According to DFT (r2SCAN), MnFe8Ni3 (Pmmm) (at 2.5 GPa) has a net moment of 2.35 μB per atom. At the DFT (r2SCAN) level, ScMn2Al5 (I4/mmm) (-0.8% biaxial strain in the (001) plane) shows a net moment of 0.00 μB per atom. At the DFT (LDA) level, BaMn2PBi (I4mm) (remark: not the ground state) shows a net moment of 0.68 μB per atom. According to DFT (PBEsol), Nd2NiO4 (I4/mmm) has a net moment of 0.76 μB per atom. At the HSE12s level, IrF4 (iridium tetrafluoride) (Fdd2) shows a net moment of 0.20 μB per atom. According to MS1, CrTe3 (P21/m) has a net moment of 0.50 μB per atom. At the AM05 level, LaMnGe (Pmmn) (spins up-up-down-down) shows a net moment of 0.00 μB per atom. At the r2SCAN-L level, FePSe4 (C2/m) shows a net moment of 0.17 μB per atom.